formula, symmetry, system, method, total (electronic + ionic) dielectric constant passed to AMSET, effective polar optical phonon energy ħω_po [meV]
orthorhombic BeICl, Cmmm, "temperature: 300, bands: hse06, carriers: holes, doping: 19", phonons at Γ and the response to a field (r²SCAN+rVV10), 4.3, 66